First-principles data

When an In atom (bonded to 5 O; to 6 O without the defect; 2.32 Å from the defect) at an O vacancy holding one H (charge +1; as H on metal; the missing O was bonded to 2 In and 1 Ga; nearest metals Ga at 1.8 Å, In at 2.3 Å, In at 2.4 Å, Ga at 3.3 Å and In at 3.4 Å) in InGaZnO4 in a low-density amorphous state at 5.24 g/cm³ is calculated with r²SCAN (remark: such values missed their lab check, which had only other elements; a learned potential made the glass), the quadrupole coupling C_Q of ¹¹⁵In is -186 MHz and the field-gradient asymmetry η is 0.56.